First-principles data

When TaNbO$_5$ (Pm, No. 6) (+1.6% biaxial strain in the (001) plane) is calculated with r2SCAN (remark: doubtful), the m$_h$* (harmonic average over directions) is 2.174 m0 and the strain energy per atom is 10.01 meV per atom.